Computed values

FeBiCl (Pmn2_1)
functional: PBE
DOS near EF (about ±0.2 eV): 0.752 states/eV per atom
degree of spin polarisation around EF: -40.04 %
largest local magnetic moment (spin contribution): 2.389 μB

Zr2OsCu (P4/mmm), +1.6% uniaxial strain along [110]
functional: PBEsol
remark: doubtful: the differences between the cells may be largely numerical noise or rounding
DOS near EF (about ±0.2 eV): 0.806 states/eV per atom
average vF: 3.274 10⁵ m/s

RhCo2Ag (P3m1)
functional: PBE
ΔHf: 0.19 eV per atom

Ca5Bi3 (P6_3/mcm)
functional: revPBE+D3(BJ)
remark: doubtful: it includes the strain energy of another functional's geometry
ΔHf: -0.91 eV per atom